TiRuRhZn, (110) film, about 9 Å thick, with Ir for the outermost Rh | DFT-PBEsol | mean nearest-neighbour (NN) spacing 2.540 Å | thickness excluding van der Waals radii 6.807 Å | distance from a substituted site to the nearest host atom in the film 2.513 Å
gamma-CsPbI3 (010) surface, d_slab = 9.5 Å | DFT-HSE06 | mean nearest-neighbour (NN) spacing 3.201 Å | distance between the top and bottom atomic planes of the slab 7.798 Å | shortest interatomic distance 3.004 Å
TaWSi4 (110) surface (P4/mmm, tetragonal), d_slab = 11.4 Å | DFT-r2SCAN | mean nearest-neighbour (NN) spacing 2.577 Å | distance between the top and bottom atomic planes of the slab 9.255 Å | shortest interatomic distance 2.486 Å
SrMg2Ir2, film, in (100) orientation,, ca. 11 Å thick, in the ordered crystal's own setting, outermost Ir sites occupied by Co | DFT-PBEsol | mean nearest-neighbour (NN) spacing 2.610 Å | thickness excluding van der Waals radii 8.583 Å | distance from a substituted site to the nearest host atom in the film 2.625 Å